Formula; System; Method; Remark; Result
F at the Σ5 (001) twist grain boundary in fcc Cu; one solute atom per 0.64 nm²; RPBE; only its sign in r2SCAN was checked against measurements; change in ideal work of separation per segregant atom, Rice-Wang thermodynamic model, segregant remaining at its as-fractured site (negative if embrittling) -1.43 eV
Nb impurity at the (11-22) symmetric tilt boundary with [1-100] tilt axis in hexagonal close-packed Ru; solute coverage of one atom per 0.95 nm²; r²SCAN; "only its sign was checked against measurements; the host has moments that may be an artifact"; "Rice-Wang strengthening energy per solute atom (positive = strengthening, negative = embrittling), solute in its most stable site on either fracture surface -0.10 eV; areal change in separation energy caused by the solute, for the most favorable site on either fracture surface -0.02 J/m^2"
Mg at the coincidence heterointerface of Rh(111) on Si-terminated 3C-SiC(111); 1 solute per 0.75 nm², 4:3 surface unit cell match, twist angle 30°, SiC strain 0.7% and 0.7%; r²SCAN; "this method missed its lab check; an idealized interface, with no sites tried inside the SiC; the conductor would break within itself first"; "change in ideal work of separation per segregant atom, Rice-Wang thermodynamic model, segregant on the Rh fracture surface (negative if embrittling) -0.36 eV; areal change in interface separation energy caused by the solute, solute left on the Rh surface -0.08 J/m^2"
interfacial Ni in the Rh(111)/bcc-Ta(110) coincidence-lattice supercell; interfacial solute density of one atom per 0.75 nm², 6:5 surface cells in coincidence at 19.5°, tantalum layer strained by -0.4% and -2.4%; RPBE; "the same calculation in r2SCAN missed its lab check; an idealized interface, with no sites tried inside the Ta; the conductor would break within itself first"; change in ideal work of separation per segregant atom, Rice-Wang thermodynamic model, segregant on the Rh fracture surface (negative if embrittling) 0.01 eV